First-principles data

Q: What does DFT-r2SCAN give for La3S5 [P63/mcm]?
A: The reflectance (450 nm) is 25 %, the reflectance (550 nm) is 21 %, the reflectance (633 nm) is 17 % and the reflectance (650 nm) is 17 %.

Task: estimate the DFT-r2SCAN result for rhombohedral SrNi12Si6 [R-3m, No. 166].
Answer: reflectance (450 nm) 39 %, reflectance (550 nm) 50 %, reflectance (633 nm) 54 % and reflectance (650 nm) 54 %